Simulation summary

r2SCAN gives an In atom (neighbours O at 2.08, 2.19, 2.20, 2.24 and 2.29 Å; H at 1.90 Å; nearest metal In at 3.18 Å; 1.9 Å from the defect) at interstitial H (charge -1; as H on metal; nearest metals In at 1.9 Å, In at 2.0 Å, In at 2.9 Å, In at 3.3 Å and In at 3.4 Å) in amorphous In2O3 (remark: such values missed their lab check, which had only other elements; a learned potential made the glass; the structure isn't a minimum in HSE06; usually not the lowest form at this charge) a quadrupole coupling constant C_Q of ¹¹⁵In of -218 MHz and an electric field gradient asymmetry parameter of 0.55.

r2SCAN predicts that an In atom (bonded to 5 O at 2.05 to 2.22 Å) in amorphous indium gallium zinc oxide with an atomic ratio of In:Ga:Zn = 3:2:1 (quenched structure 4, no defects) (remark: such values missed their lab check, which had only other elements; a learned potential made the glass) has a quadrupole coupling constant C_Q of ¹¹⁵In of 236 MHz and an electric field gradient asymmetry parameter of 0.17.

LAK on r2SCAN geometries predicts that an In atom (bonded to 5 O; 3.51 Å from the defect) at an O vacancy holding one H (charge -1; as H on metal; the missing O was bonded to 2 In and 1 Ga; nearest metals Ga at 1.8 Å, In at 2.0 Å, In at 2.4 Å, In at 3.4 Å and In at 3.5 Å) in amorphous oxide of In and Ga in the atomic ratio 2:1 (remark: such values missed their lab check, which had only other elements; a learned potential made the glass; it may ionize in a larger cell; metals trap two of the electrons, and in HSE06 such forms are almost never as stable as charge +1; includes a lasting rearrangement of the glass) has a quadrupole coupling constant C_Q of ¹¹⁵In of 291 MHz.

HSE06 on r2SCAN geometries gives an In atom (neighbours O at 2.07, 2.14, 2.17, 2.22 and 2.34 Å; H at 1.82 Å; nearest metal In at 3.17 Å; 1.82 Å from the defect) at interstitial H (charge -1; as H on metal; nearest metals In at 1.8 Å, In at 1.9 Å, Zn at 2.2 Å, Zn at 3.5 Å and In at 3.5 Å) in amorphous In-Zn oxide (In:Zn = 5:1) (remark: such values missed their lab check, which had only other elements; a learned potential made the glass; usually not the lowest form at this charge) a quadrupole coupling constant C_Q of ¹¹⁵In of 150 MHz and an electric field gradient asymmetry parameter of 0.53.

HSE06 on r2SCAN geometries predicts that an In atom (with a share of the trapped electrons; neighbours O at 2.10, 2.28 and 2.30 Å; nearest metal Zn at 2.63 Å; 2.08 Å from the defect) at an O vacancy holding one H (charge -1; as H on metal; the missing O was bonded to 2 In and 2 Zn; nearest metals Zn at 1.8 Å, Zn at 2.0 Å, In at 2.1 Å, In at 2.6 Å and Zn at 3.8 Å) in amorphous InGaZnO4 (remark: such values missed their lab check, which had only other elements; a learned potential made the glass; it may ionize in a larger cell; metals trap two of the electrons, and in HSE06 such forms are almost never as stable as charge +1) has a quadrupole coupling constant C_Q of ¹¹⁵In of -478 MHz and an electric field gradient asymmetry parameter of 0.22.

HSE06 on r2SCAN geometries gives an In atom (bonded to 5 O and 1 H; to 6 O without the defect; 2.19 Å from the defect) at an O vacancy holding one H (charge +1; as H on metal; the missing O was bonded to 3 In; nearest metals In at 2.1 Å, In at 2.3 Å, In at 2.5 Å, In at 3.1 Å and In at 3.2 Å) in amorphous indium gallium zinc oxide with an atomic ratio of In:Ga:Zn = 4:1:1 (remark: such values missed their lab check, which had only other elements; a learned potential made the glass) a quadrupole coupling constant C_Q of ¹¹⁵In of -415 MHz.

HSE06 on r2SCAN geometries gives an In atom (bonded to 5 O at 2.08 to 2.22 Å) in amorphous oxide of In and Ga in the atomic ratio 1:2 (quenched structure 4, no defects) (remark: such values missed their lab check, which had only other elements; a learned potential made the glass) a quadrupole coupling constant C_Q of ¹¹⁵In of 314 MHz.

HSE06 on r2SCAN geometries predicts that an In atom (bonded to 5 O; 3.98 Å from the defect) at interstitial H (charge -1; as H on metal; nearest metals Zn at 1.9 Å, Ga at 2.0 Å, In at 2.1 Å, In at 3.1 Å and In at 3.1 Å) in amorphous indium gallium zinc oxide with an atomic ratio of In:Ga:Zn = 10:1:1 (remark: such values missed their lab check, which had only other elements; a learned potential made the glass; usually not the lowest form at this charge) has a quadrupole coupling constant C_Q of ¹¹⁵In of 172 MHz.